compound & symmetry & method & remark & formation energy per atom [eV per atom] \\
\hline
Mn₂Rh₃P & P-3m1, no. 164 & PET-OMat-S (machine-learned potential) & - & -0.3 \\
Sn₂As₂Se & R-3m, no. 166 & rev-vdW-DF2 & - & 0.0 \\
Nb₅MnRh₄ & P4/mmm, no. 123 & PBEsol & - & -0.3 \\
InSb₃Se₂Te₄ & Imm2, no. 44 & PBEsol & - & -0.1 \\
InB4P3Sb2 & R3m & r2SCAN+rVV10 & - & 0.1 \\
Zn₄S₂SeTe & Pm, no. 6 & LDA & doubtful: it includes the strain energy of another functional's geometry & -0.6 \\
LaInSeTe & R3m, no. 160 & PET-OMat-S (machine-learned potential) & - & -1.2 \\
Fe₅Ga & P4/mmm, no. 123 & r²SCAN & doubtful: it includes the strain energy of another functional's geometry & 0.0 \\
Li2CAs2 & I4/mmm & PBEsol & - & 0.3 \\
TiSn₃SSe₇ & P3m1, no. 156 & mBEEF & doubtful: it includes the strain energy of another functional's geometry & -0.5 \\
FePdNi₄ & C2/m, no. 12 & MACE-MPA-0 (machine-learned potential) & - & 0.0 \\
SnPbSSe & P2/m, no. 10 & PBEsol & - & -0.5 \\
Hf2TaSe3Te3 & P3m1 & SevenNet-l3i5 (machine-learned potential) & doubtful: it includes the strain energy of another functional's geometry & -0.9 \\
La2GaAl4Si & Amm2 & MS0 & - & -0.5 \\
BaCuPTe4 & I-4 & LAK & doubtful: it includes the strain energy of another functional's geometry & -0.5 \\
Cu2HgGeOTe3 & Cm & r²SCAN & doubtful: it includes the strain energy of another functional's geometry & -0.2 \\